First-principles data

InAl5 (space group P4/mmm)
functional: PBEsol
electrical resistivity at 300 K: 4.4 μΩ·cm

In<sub>2</sub>SiZr (space group I4/mmm)
functional: r2SCAN
electrical resistivity at 300 K: 29.6 μΩ·cm

AlNbNi<sub>2</sub> (space group P4/mmm), keeping the NbPd<sub>2</sub>Al lattice
functional: r2SCAN
electrical resistivity at 300 K: 26.0 μΩ·cm

C<sub>4</sub>GaTa<sub>2</sub>Ti (space group P2/m)
functional: r2SCAN
electrical resistivity at 300 K: 29.0 μΩ·cm

Ir7Rh (space group Fm-3m)
functional: r2SCAN
electrical resistivity at 300 K: 5.5 μΩ·cm

CaLa<sub>2</sub>Te<sub>3</sub> (space group P-3m1)
functional: PBEsol
electrical resistivity at 300 K: 40.5 μΩ·cm

GaGeV<sub>4</sub> (space group P4/mmm)
functional: r2SCAN
electrical resistivity at 300 K: 35.4 μΩ·cm

CNbSnV (space group P-3m1)
functional: PBEsol
electrical resistivity at 300 K: 21.9 μΩ·cm

epsilon-tantalum(III) nitride (space group P-62m)
functional: PBEsol
electrical resistivity at 300 K: 10.9 μΩ·cm
experiment: resistivity = 128 μΩ cm (ε)

Ti2NbSn (space group Cmcm)
functional: r2SCAN
electrical resistivity at 300 K: 66.5 μΩ·cm

V<sub>2</sub>W (space group I4/mmm)
functional: PBEsol
electrical resistivity at 300 K: 13.1 μΩ·cm

C<sub>5</sub>NbSi<sub>3</sub>Ta (space group P3m1), 4.5 GPa
functional: r2SCAN
electrical resistivity at 300 K: 169.4 μΩ·cm

Al<sub>2</sub>InSrZn (space group Imm2)
functional: PBEsol
electrical resistivity at 300 K: 12.1 μΩ·cm

C<sub>2</sub>Ga<sub>2</sub>HfV<sub>3</sub> (space group P3m1)
functional: PBEsol
electrical resistivity at 300 K: 38.7 μΩ·cm

Nb3Ta (space group Fm-3m)
functional: PBEsol
electrical resistivity at 300 K: 15.4 μΩ·cm

InSiSr<sub>2</sub> (space group Amm2)
functional: PBEsol
remark: doubtful
electrical resistivity at 300 K: 64.3 μΩ·cm

Cu<sub>3</sub>Mg (space group I4/mmm)
functional: PBEsol
electrical resistivity at 300 K: 3.3 μΩ·cm

CsCl-type ruthenium monosilicide
functional: PBEsol
electrical resistivity at 300 K: 4.2 μΩ·cm

ScTe (space group P4/nmm)
functional: r2SCAN
electrical resistivity at 300 K: 83.6 μΩ·cm

Ba (space group Im-3m)
functional: PBEsol
electrical resistivity at 300 K: 30.4 μΩ·cm
experiment: resistivity = 34.3 μΩ cm (300 K, 99.5% purity)

A15 CoV<sub>3</sub>
functional: r2SCAN
electrical resistivity at 300 K: 22.4 μΩ·cm

ordered Mo<sub>0.25</sub>W<sub>0.75</sub> (space group P2/m), keeping the TiW<sub>3</sub> lattice
functional: PBEsol
electrical resistivity at 300 K: 5.2 μΩ·cm

MoPtTaZn (space group Pmmm)
functional: r2SCAN
electrical resistivity at 300 K: 23.1 μΩ·cm

N<sub>2</sub>NbTi (space group Pmc2<sub>1</sub>)
functional: PBEsol
electrical resistivity at 300 K: 35.1 μΩ·cm

PdRhY<sub>2</sub> (space group P4/mmm)
functional: PBEsol
electrical resistivity at 300 K: 11.0 μΩ·cm

Ca<sub>2</sub>Ge<sub>2</sub>NiRu (space group P-4m2)
functional: r2SCAN
electrical resistivity at 300 K: 34.7 μΩ·cm

CNTaV (space group P-6m2)
functional: PBEsol
electrical resistivity at 300 K: 20.1 μΩ·cm

Al<sub>3</sub>GeSr<sub>2</sub> (space group Pmm2)
functional: PBEsol
electrical resistivity at 300 K: 45.8 μΩ·cm

PdRuZr<sub>4</sub> (space group P4/mmm)
functional: PBEsol
electrical resistivity at 300 K: 29.2 μΩ·cm

Ru2Rh (space group R32)
functional: PBEsol
electrical resistivity at 300 K: 10.1 μΩ·cm

ordered TiSi<sub>0.5</sub>Ge<sub>0.5</sub> (space group Amm2)
functional: PBEsol
electrical resistivity at 300 K: 21.1 μΩ·cm

AgZn<sub>3</sub> (space group I4/mmm)
functional: PBEsol
electrical resistivity at 300 K: 7.1 μΩ·cm